{"formula": "YAl2N3", "sg": "P-3m1", "xc": "PET-MAD-S 1.6 (machine-learned potential)", "bulk modulus K [GPa]": 208}
{"formula": "TiMoSi2", "sg": "Pmm2", "case": "+1.5% biaxial strain in the (001) plane", "xc": "r²SCAN", "mean atomic volume [Å³/atom]": 14.7}